Q: What does DFT (r2SCAN) give for the (100) surface of PtAu3 (I4/mmm) (4.1 Å film)?
A: The mean NN distance is 2.781 Å, the geometric slab thickness excluding atomic radii is 2.708 Å and the shortest interatomic distance is 2.754 Å.

Q: What does DFT (r2SCAN) give for the (110) CuZn3Ga surface (Cmcm) (thickness t = 8.1 Å)?
A: The mean NN distance is 2.514 Å, the geometric slab thickness excluding atomic radii is 7.009 Å and the shortest interatomic distance is 2.479 Å.

Q: What does DFT (r2SCAN) give for the (0001) Ti4Al3 surface (P63/m) (thickness t = 11.2 Å)?
A: The mean NN distance is 2.726 Å, the geometric slab thickness excluding atomic radii is 9.091 Å and the shortest interatomic distance is 2.674 Å.

Task: estimate the DFT (r2SCAN) result for the (11-20) surface of In2GaPSb2 (P3m1) (6.5 Å film).
Answer: mean NN distance 2.601 Å, geometric slab thickness excluding atomic radii 5.232 Å and shortest interatomic distance 2.520 Å